Simulation summary

- otherwise hydrogen-covered germanium (001)-(2×1) surface, reaction GeCl4(g) → GeCl3* + Cl* (dissociative adsorption; GeCl3 goes to the Sn atom and Cl to the Ge atom) at neighbouring atoms of two dimers in one row (bare Ge and bare Sn), periodic surface cell, 2.56 nm²: r2SCAN+rVV10 transition-state interatomic distance of the Ge–Sn bond made in the reaction 3.53 Å, transition-state interatomic distance of the Cl–Ge bond made in the reaction 2.62 Å, transition-state interatomic distance of the Ge–Cl bond broken in the reaction 2.24 Å, lower bound on the magnitude of the imaginary frequency at the transition state 103 cm⁻¹